Computed values

Sc2InGaS6 (scandium indium gallium sulfide) (space group Cm, no. 8), -2% biaxial strain in the (001) plane by r2SCAN+rVV10 → effective mass of electrons 0.55 m_e
HfGe2SnO8 (space group P-4m2, no. 115) by PBE → directionally averaged hole effective mass (harmonic mean) 1.276 m_e
antiperovskite Ni3GaC by PBEsol → N(E) within ~0.2 eV of EF 0.445 states/eV per atom, direction-averaged Drude plasma frequency 3.983 eV, ρ × λ (directional average) 12.10 10⁻¹⁶ Ω m²
PtAl (space group Pm-3m), on the lattice of NiAl by PBEsol → K0 466 GPa